| Compound | Symmetry | Case | Functional | Remark | Result |
|---|---|---|---|---|---|
| HfZrSeTe3 | P3m1 | As on the Te site (site 2 of 6), substituted fraction x = 1/18 | LDA | - | electronic density of states near the Fermi level (within about 0.4 eV) 0.316 states/eV per atom |
| GeBi2Te4 | - | neutral Ge antisite on the Bi site (site 1 of 2) in a sheet, 28-site supercell, all Δμ = 0 relative to the elemental phases | PBEsol | - | formation energy E_f 0.35 eV |
| (11-20) ordered NiSe0.5S0.5 surface | P-6m2 | film 3.6 angstroms in thickness | RPBE | - | vacuum work function 4.63 eV |
| WZrS2Te2 | P-6m2 | Se on the Te site, substituted fraction x = 1/8 | rev-vdW-DF2 | doubtful: it includes the strain energy of another functional's geometry | substitution energy -0.75 eV |